We ran PET-OMAD-S (machine-learned potential) on GaAlIn₄As₂Sb₄ (C222) (remark: doubtful: the cell and its end members may not have kept one structure) and found that its energy of mixing from In2AlAsSb2 and In2GaAsSb2 in the F222 structure is -0.618 meV/atom.